Computed values

clean m-HfO₂(001), etch step CH3F(g) → CH3 (on 1 O) + F (on 2 Hf) (CH3F breaking its C-F bond), periodic surface cell, 1.06 nm² in area
functional: transition-state theory on HSE06-D3(BJ)//r²SCAN+rVV10
remark: not checked against measurements; the surface is metastable, as it has a lower form
log10 of the gas-surface reaction rate per open site in s⁻¹ at 1 Torr and 250 °C, gas phase as the initial state: -4.6
log10 of the gas-surface reaction rate per open site in s⁻¹ at 1 Torr and 600 °C, gas phase as the initial state: -1.9
log10 of the unimolecular rate constant in s⁻¹ at 25 °C, adsorbed state to transition state: -10.6
log10 of the unimolecular rate constant in s⁻¹ at 250 °C, adsorbed state to transition state: -0.7
log10 of the unimolecular rate constant in s⁻¹ at 600 °C, adsorbed state to transition state: 4.6

Ag (Fm-3m), As on Ag's site at the top of the slip by 1/6[11-2] on (111)
functional: r2SCAN meta-GGA
remark: not checked against measurements
ΔE_seg (site adjacent to the fault plane, nearest position, negative = segregation favored): -0.058 eV
Δγ per 1% of sites (dilute random solution estimate): -2.2 mJ/m²

low-density amorphous InGaZnO₄ (4.75 g/cm³), In atom (bonded to 5 O; 3.65 Å from the defect) at interstitial H (charge -1; as a hydroxyl; nearest metals Ga at 2.4 Å, Ga at 2.5 Å, Zn at 2.5 Å, Zn at 3.2 Å and In at 3.4 Å)
functional: LAK on r²SCAN geometries
remark: such values missed their lab check, which had only other elements; a learned potential made the glass; metals trap two of the electrons, and in HSE06 such forms are almost never as stable as charge +1; includes a lasting rearrangement of the glass; the sign means little, as η is near 1
¹¹⁵In quadrupolar coupling constant C_Q: 260 MHz

amorphous Ga-Zn-O with Ga:Zn = 5:1, O atom (bonded to 3 Ga; 2.40 Å from the defect) at interstitial H (charge -1; as H on metal; nearest metals Ga at 1.5 Å, Ga at 2.0 Å, Ga at 3.2 Å, Zn at 3.3 Å and Ga at 3.6 Å)
functional: HSE06 on r²SCAN geometries
remark: such values missed their lab check; a learned potential made the glass; usually not the lowest form at this charge; includes a lasting rearrangement of the glass
nuclear quadrupole coupling constant C_Q of ¹⁷O: 6.19 MHz

amorphous oxide with a metal composition of In:Ga:Zn = 3:1:2, In atom (bonded to 6 O at 2.02 to 2.52 Å), quenched structure 1, no defects
functional: r²SCAN with semicore states
remark: such values missed their lab check, which had only other elements; a learned potential made the glass
¹¹⁵In quadrupolar coupling constant C_Q: -256 MHz

an In vacancy with added 3 H near the interface of amorphous Al2O3 on amorphous In3GaZn2O8, 2.3 Å into the amorphous In3GaZn2O8 from interface 1
functional: HSE06 hybrid DFT
remark: one site in one model; not checked against measurements
energy required to remove 3 H as free atoms, with the charge staying at 0: 13.38 eV

amorphous SiO2 with 4.1 F per nm², reaction aniline → NHPh* + H* (by N-H scission, opening one of the surface's Si-O bonds), 1.45 nm² cell
functional: ωB97M-V//r²SCAN+rVV10
remark: r2SCAN+rVV10 missed its lab check on barriers; one patch of a glass that a learned potential made; the slab has a lower form
activation energy Ea referenced to the adsorbed state: 1.43 eV
transition-state energy relative to the separated reactants: 0.66 eV

gas-phase reaction S(NEtMe)2 → S(NHMe)(NEtMe) + C2H4
functional: ωB97M(2)//PBE0-D3(BJ)
remark: not checked against measurements
ΔrH(298 K): 85.5 kJ mol⁻¹

gas-phase ion-pair formation e⁻ + Si(iBu)F2 → SiF2⁻ + iBu⁺ (rearranged) + e⁻
functional: B2GP-PLYP-D3(BJ)//ωB97X-D3(BJ)
remark: not checked against measurements
thermochemical threshold Eth(0 K): 7.86 eV

4H-SiC (P6₃mc, no. 186), Cᵢ, 4H polytype, charge -2, on the C site with 4 Si at 1.89 Å, atom: Si with 4 C at 1.70 to 1.89 Å, 1.7 Å from the defect
functional: r²SCAN ΔSCF
remark: such values missed their lab check; the frozen core may make Si's shifts 10 to 20% too large
ΔEB(Si 2p) relative to the same site in the perfect lattice: -2.00 eV
Si 2p core-level shift with respect to the site-averaged pristine bulk value: -1.98 eV
initial-state term of ΔEB(Si 2p) (defective minus perfect crystal, same site): -1.92 eV
final-state contribution to the Si 2p core-level shift relative to the same site in the perfect crystal: -0.08 eV

the transition state of the gas-phase protolysis MoOCl4 + (CH3)2NNH2 → MoO(CH3N(CH3)NH)Cl3 + HCl, singlet path
functional: ωB97X-D3(BJ)
r_Mo–Cl (breaking bond): 2.81 Å
Mo–Cl Mayer BO (bond being broken): 0.44
r_H–N (breaking bond): 1.32 Å
H–N Mayer BO (bond being broken): 0.33
Mo-N distance (forming bond): 2.07 Å
BO_Mayer(Mo–N) of the forming bond: 1.25

gas-phase ion-pair dissociation e⁻ + SbS₂ → SbS⁺ + S⁻ + e⁻
functional: PBE0-D3(BJ)//ωB97X-D3(BJ)
remark: not checked against measurements
thermochemical threshold Eth(0 K): 8.30 eV